Calculated properties

LDA run on TiO₂ (brookite, 3 Hf in place of Ti per 8 f.u. cell), single SQS, relaxed to zero stress (remark: the same calculation in r2SCAN+rVV10 missed its lab check; these methods wrongly put other TiO2 phases below rutile; the brookite cell's phonons weren't tested) finished: energy relative to the rutile phase = -33.7 meV per formula unit
r2SCAN+rVV10 run on w-AlN:B with B at 16.7% of cation sites, (0001) growth plane, +1% biaxial strain, disorder represented by a single quasi-random Al₄₀B₈N₄₈ supercell (remark: not checked against measurements) finished: static permittivity perpendicular to c (at fixed strain) = 9.15, static permittivity along c (at fixed strain) = 10.09
rev-vdW-DF2 run on reaction Mo(N(CH3)2)4* + O* → Mo(CH3NCH2)(N(CH3)2)3* + OH* on Mo(321) finished: C-H distance in the transition state (breaking bond) = 1.49 Å, H-O distance in the transition state (forming bond) = 1.17 Å, magnitude of the transition state's imaginary frequency (rigid slab) = 1168 cm-1, net Bader charge on the adsorbate in the transition state = -1.47 e, zero-point correction to the forward barrier = -0.12 eV
B3LYP-D4/C-PCM run on TS3 for Si–Sn cleavage by HF in the SiGeSn cluster model SiH₃-SnH₃ in aqueous solution, 3 further explicit waters, etchant at 1 mol/L, associative path; at this point: 2 H transfers finished: Si-Sn distance (bond to the leaving group) = 4.461 Å, magnitude of the imaginary frequency = 1298 cm-1
r2SCAN+rVV10 run on bare, unpassivated (110) RuAl, surface Ru atom (bonded to 6 Al and 4 Ru, and to N of the adsorbate; 0.2 Å above the adsorbate-free surface's top heavy atom; one of 2 alike) beside intact adsorbed SiH(NMe2)3, at a coverage of 1.00/nm² (remark: at best metastable, as a reacted form is lower) finished: shortest bond length Ru-Al = 2.58 Å, longest bond length Ru-Al = 2.68 Å, shortest bond length Ru-Ru = 2.97 Å, longest bond length Ru-Ru = 3.10 Å, bond length Ru-N (to the adsorbate) = 2.32 Å
PBEsol run on fluorite-type cobalt disilicide, aluminum–vacancy complex (Al_Co–V_Co), in the lowest-lying minimum on its diffusion path (remark: a rival form or path lies close; not checked against measurements) finished: relaxation volume = 5.4 Å³
harmonic transition-state theory on optB88-vdW//rev-vdW-DF2 run on reaction CH* → C* + H* on Si-terminated TiSi(210) (axes b < c < a) (remark: the same calculation in rev-vdW-DF2 missed its lab check on barriers) finished: log10 of the forward rate constant in s⁻¹ (200 °C) = -1.9, log10 of the forward rate constant in s⁻¹ (300 °C) = 0.7, log10 of the forward rate constant in s⁻¹ (400 °C) = 2.6
r2SCAN on r2SCAN+rVV10 geometries run on clean (0001) surface of ruthenium, Ga atom (in CH3Ga; bonded to C, and to 3 Ru of the surface) of reacted GaMe3 (split into CH3Ga (on Ru) and 2 × CH3 (on Ru)), at a coverage of 0.99/nm² (remark: other products may be lower) finished: Bader charge of Ga (ground state) = 0.63 e, Bader charge of Ga (with the core hole, counting its charge) = 0.48 e, adsorbate's gain of Bader electrons with the core hole (which overstates the charge transfer) = 1.10
r2SCAN+rVV10 on rescaled rev-vdW-DF2 geometries run on Ta substituting for one Al atom at a depth of 4.4 Å in Al/Ir-terminated IrAl(110) (remark: the same calculation in rev-vdW-DF2 missed its lab check on pure metals) finished: substitution energy (Ta taken from solid Ta, Al returned to solid Al) = 1.48 eV
LAK on r2SCAN geometries run on a-InGaZnO₄ (low density, 5.53 g/cc), O atom (bonded to 2 Ga and 1 Zn; 3.20 Å from the defect) at an O vacancy holding one H (charge +1; as H on metal; the missing O was bonded to 1 In, 1 Ga and 2 Zn; nearest metals Ga at 1.9 Å, Zn at 2.0 Å, In at 2.3 Å, Zn at 2.6 Å and Ga at 3.5 Å) (remark: such values missed their lab check; a learned potential made the glass) finished: quadrupole coupling C_Q of ¹⁷O = 4.59 MHz
scalar-relativistic ωB97M-V run on an isolated pair of neutral Cr and Se atoms, lowest electronic state found, classical scattering by the repulsive part of the potential, by centre-of-mass energy (remark: not checked against measurements) finished: momentum-transfer cross section (at 100 eV) = 3.83 Å², momentum-transfer cross section (at 300 eV) = 2.36 Å², momentum-transfer cross section (at 1000 eV) = 1.21 Å², momentum-transfer cross section (at 3000 eV) = 0.601 Å²
r2SCAN+rVV10//rev-vdW-DF2 run on surface reaction SiH₃N(CH₃)₂(ads) → SiH₂N(CH₃)₂(ads) + H(ads) on Ni/Si-terminated NiSi(111) initially covered with CH₂CHCH₂ at 1.7 per nm², cell cross-section 1.16 nm^2 (remark: the same calculation in rev-vdW-DF2 missed its lab check on clean surfaces' barriers; an adsorbed state may be short-lived) finished: activation barrier from the adsorbed reactant = 0.06 eV